Computed values

Within PET-OMAD-S+D3(BJ) (machine-learned potential), BaMgPH in P63mc (-2% biaxial strain in the (0001) plane) (remark: without LO-TO splitting) is found to have a top zone-centre optical mode of 1211 cm-1.

K2MgCdAs2 in P-4m2 was studied in GGA-PBEsol, where its heat of formation equals -0.55 eV/atom.

Within GGA-PBEsol, Hf2WGa3 in R-3m is found to have a minimum optical phonon frequency ω_min at the Γ point (imaginary modes negative) of 71.56 cm-1.

tetragonal AgCuAl2Se4 in #82 (at 4 GPa) was studied in PET-OMAD-S+D3(BJ) (machine-learned potential), where its atomic volume equals 20.9 Å³/atom.

Mg3CdZn2Se6 in P1 was studied in r²SCAN+rVV10, where its calculated bandgap energy equals 2.33 eV.

MgCdSeS in Pmm2 (-0.75% biaxial strain in the (001) plane) was studied in PET-OMAD-S (machine-learned potential), where its minimum optical phonon frequency ω_min at the Γ point (imaginary modes negative) equals 32.66 cm-1.

Within PET-MAD-S 1.6 (machine-learned potential), Hg3ZnSe2Te2 in R3m is found to have a minimum optical phonon frequency ω_min at the Γ point (imaginary modes negative) of 18.75 cm-1.

tetragonal Sr2ZnGa3Al4 in #115 (on the lattice of La2ZnGa3Al4) was studied in HSE06, where its calculated bandgap energy equals 0.00 eV.

hexagonal RbCl in #194 was studied in GGA-PBEsol, where its maximum zone-centre vibrational frequency of the computational cell equals 145.5 cm-1.

Within r²SCAN, orthorhombic InGa6As5Sb2 in #44 (at 3 GPa) (remark: without LO-TO splitting) is found to have a top zone-centre optical mode of 278 cm-1.

Within GGA-PBEsol, monoclinic Cr10MnCu in #12 is found to have a magnetic moment per atom of 0.07 μB/atom.

tetragonal ordered Mg0.25Cd0.25Zn0.5Te in #115 was studied in GGA-PBEsol, where its atomic volume equals 30.8 Å³/atom.

monoclinic ordered GaP0.5As0.5 in #8 was studied in GGA-PBEsol (remark: doubtful), where its direction-averaged optical dielectric constant equals 11.58 and its long-wavelength refractive index n∞ averaged over polarisation directions equals 3.403.

Within vdW-DF2, trigonal Ba2Au in #164 (+4.5% shear strain between [11-20] and [0001]) is found to have an electronic DOS in a window of about ±0.2 eV centered on the Fermi energy of 0.898 states/eV per atom, a Fermi velocity averaged over the Fermi surface of 4.007 10⁵ m/s, an energy difference ΔE with respect to the unstrained lattice of 1.580 meV/atom and a shear stress τ of 0.207 GPa.

Within PBE0+SOC, orthorhombic ordered Mg0.5Zn0.5S0.75Te0.25 in #38 is found to have a calculated minimum direct energy gap of 2.577 eV, a modulus of rigidity (Hill average) of 23.49 GPa, a polycrystalline Young's modulus (Hill) of 62.05 GPa, a VRH Poisson's ratio of 0.321, a vL (polycrystal) of 5.008 km/s and a speed of sound (shear waves, polycrystal) of 2.571 km/s.

monoclinic LiAg2Sc3O6 in #12 was studied in GGA-PBEsol, where its low-frequency dielectric constant equals 14.5.